| formula | symmetry | case | functional | remark | result |
|---|---|---|---|---|---|
| BaCu(PO4)F | P212121 | - | r²SCAN | - | magnetic moment 0.1 Bohr magnetons per atom |
| CuxAg1−xAlTe2 (x = 0.25) | I-42d | chemically disordered alloy | HSE06 | - | computed Eg (with SOC) 1.97 eV; computed bandgap bowing coefficient b 0.21 eV |
| CuAlCOCl4 | P-1 | (010) surface, ending in half a plane of Cl over O, from the bulk band edges | r2SCAN+rVV10 | - | ionization potential 7.1 eV |
| Mg2SnGeP4 | I-4 | substitutional O on the P site (OP), Δμ at the growth limit of lowest defect ΔHf | r2SCAN with HSE06 band edges | - | ΔHf (EF = E_VBM + Eg/2) 2.74 eV |
| CuAuBr4 | C2/c | - | r2SCAN+rVV10 | - | formation energy from the elements -0.3 eV atom⁻¹ |
| wurtzite aluminium nitride | - | Zn-Zn pair (ZnAl–ZnAl) | HSE06 | shallow levels aren't counted | q_max (most positive stable charge) 1 e; most negative thermodynamically stable charge state -2 e |
| AgSbF6 | Ia-3 | Sr on Ag's site | r2SCAN with HSE06 band edges | - | number of unpaired electrons per defect of charge +1 0.00; number of unpaired electrons per defect of charge 0 1; number of unpaired electrons per defect of charge -1 0.00 |
| BaPtGa2 | Cmcm | (100) face, BaPtGa2-terminated, with BaPtGa2 beneath | r²SCAN | - | E_surf 1.0 J m⁻² |
| α-aluminum(III) oxide | R-3c | O-Y pair (O_i–Y_Al) | r²SCAN | Y_Al–O_i(-2) is lower with its parts further apart | ε(0/-2) − Ev 3.30 eV |
| hexagonal La2O3 | P-3m1 | N on O's site next to Y on La's site | HSE06 | the host may rearrange around N_O–Y_La(+5); N_O–Y_La(+5) may not be converged; the host may rearrange around N_O(+5); N_O(+5) may not be converged | Eb for (N_O-Y_La)^{•••••} formed from N_O^{•••••} + Y_La^{×} (isolated defects minus complex) 0.66 eV |
| Mn2CrSbO6 | P21/c | (010) surface, ending in 2 O over MnO | r2SCAN+U | - | occupied surface-state energy referenced to the valence band top 0.21 eV; depth of empty surface states below the conduction band minimum 0.74 eV; scalar surface stress ½ Tr f (positive if tensile) 1.2 N/m |
| AsS2 | P21 | (21-2) face, terminated by S (out of AsS2), with S, a half-occupied layer of As4S6, S and As2S2 beneath, from the bulk band edges | r2SCAN+rVV10 | - | conduction band minimum below the vacuum level 4.3 eV |
| Ba2Cu3AuSb4 | P-4m2 | (112) surface, ending in CuSb over Ba2CuAuSb2 | r²SCAN | - | work function Φ 3.9 eV |
| Rb2O2 (dirubidium peroxide) | Immm | (101) face, Rb-terminated, with 2 O beneath | r²SCAN | The ionisation energy lies outside the usual range, so it may be wrong | scalar surface stress ½ Tr f (positive if tensile) 0.6 N/m |
| NaLuS2 (sodium lutetium sulfide) | R-3m | antisite Na on the Lu sublattice (NaLu) | r2SCAN with HSE06 band edges | further charges may be stable | number of unpaired electrons per defect of charge 0 0.00; number of unpaired electrons per defect of charge -1 1; number of unpaired electrons per defect of charge -2 0.00 |
| Ba2SnS4 | P21/c | (110) face, Ba-terminated, with S beneath | r2SCAN+rVV10 | - | E_surf 0.4 J m⁻² |
| MgCN2 | P63/mmc | Al on Mg's site | r2SCAN with HSE06 band edges | further charges may be stable | number of unpaired electrons per defect of charge +1 0.00; number of unpaired electrons per defect of charge 0 1; number of unpaired electrons per defect of charge -1 0.00 |
| β-trilithium tantalate | - | O interstitial (O_i) | HSE06 | - | ε(+2/+1) − Ev 0.57 eV; Ec − ε(+2/+1) 5.64 eV; ε(+1/0) − Ev 1.18 eV; donor ionization energy (+1/0) 5.03 eV; ε(0/-2) − Ev 3.88 eV; Ec − ε(0/-2) 2.33 eV |
| Sr2CoTaO6 | Fm-3m | substitutional La on the Sr site (LaSr) | r2SCAN with HSE06 band edges | further charges may be stable | ε(+1/0) − Ev 3.58 eV; donor ionization energy (+1/0) 0.40 eV |
| YMg1−xZnx (x = 0.5) | Pm-3m | chemically disordered alloy | r²SCAN | - | E_mix 19.2 meV per atom; interaction parameter Ω 0.153 eV per shared site; ρ_calc 4.44 g/cm^3; excess volume over the linear Vegard interpolation between end members -0.5 % |
| CuRhSnS4 | Imma | (011) surface, ending in half a plane of Sn over Cu, from the bulk band edges | r²SCAN | - | ionization potential 5.2 eV |
| CaMnBi2 | P4/nmm | dilute Sn solute | r2SCAN+rVV10 | it replaces Bi | enthalpy of solution at saturation 0.29 eV; solute misfit volume -3.4 Å³ per solute atom |
| Sr5Al9 | R-3m | (0001) face, terminated by a half-occupied layer of Sr, with Al beneath | r²SCAN | - | work function Φ 2.5 eV |
| TiAl3-type Pd3In | - | (101) face, terminated by a half-occupied layer of Pd, with Pd and In beneath | r²SCAN | - | work function Φ 4.5 eV |